Calculated properties

Formula, Space group, Theory, Computed least direct gap [eV], Computed band gap with spin-orbit coupling [eV]
CaPb2P2, "P63/mmc, hexagonal", r2SCAN+rVV10, 0.63, 0.33